DFT results

At the HISS level, tetragonal Zr-W-In compound Zr₂WIn (P4/mmm) shows a D(E) averaged from about 0.2 eV below to about 0.2 eV above EF of 0.380 states/eV per atom, a mean magnitude of the group velocity on the Fermi surface of 5.495 10⁵ m/s, a shear modulus (VRH average) of 50.52 GPa, an E_Hill of 135.1 GPa, an elastic stiffness coefficient c11 of 232.4 GPa and an elastic stiffness coefficient c12 of 105.4 GPa.